DFT results

G0W0@r2SCAN (with r2SCAN's spin-orbit coupling added) predicts that trigonal BiSnSbO6 [P312] has a theoretical least direct gap by G0W0 with spin-orbit coupling of 3.81 eV and a theoretical excess of the least direct gap over the band gap by G0W0 with spin-orbit coupling of 0.24 eV.

G0W0@r2SCAN (with r2SCAN's spin-orbit coupling added) predicts that tetragonal Ca4Bi2O [I4/mmm] has a theoretical least direct gap by G0W0 with spin-orbit coupling of 1.78 eV and a theoretical excess of the least direct gap over the band gap by G0W0 with spin-orbit coupling of 0.29 eV.

G0W0@r2SCAN (with r2SCAN's spin-orbit coupling added) predicts that rhombohedral Sr3GeN3 [R-3] has a theoretical least direct gap by G0W0 with spin-orbit coupling of 1.25 eV and a theoretical excess of the least direct gap over the band gap by G0W0 with spin-orbit coupling of 0.30 eV.

G0W0@r2SCAN (with r2SCAN's spin-orbit coupling added) predicts that hexagonal Ga4TeSe3 [P63mc] has a theoretical least direct gap by G0W0 with spin-orbit coupling of 1.52 eV and a theoretical excess of the least direct gap over the band gap by G0W0 with spin-orbit coupling of 0.00 eV.